Simulation summary

formula & space group & case & functional & magnetic moment [μB per atom] \\
\hline
monoclinic MnSc$_{2}$Mg$_{2}$S$_{6}$(110) & C2/m, #12 & film thickness 5.2 Å & PBEsol & 0.45 \\
tetragonal IrFe$_{8}$ & I4/mmm, #139 & - & vdW-DF-C09 & 2.26 \\